Calculated properties

BiSb3Te6 in R3m by r2SCAN+D4 -> energy of formation -0.16 eV per atom
BiCu24As7SeS31 in Cm by r2SCANh -> energy of formation -0.30 eV per atom